DFT results

Calculations on the reaction Ge-Se + CH3OH → Ge-OCH3 + H-Se of one molecule with one Ge-Se bond in glassy GeSe (one typical 2.42 Å bond, attacked Ge coordination: 3 Se + 1 Ge, leaving Se coordination: 2 Ge, angle at leaving Se: 93°) with r2SCAN+rVV10 (remark: not checked against measurements; a learned potential made the glass) yield an energy of the pre-reaction complex relative to the gas-phase molecule and the bare glass of 1.03 eV.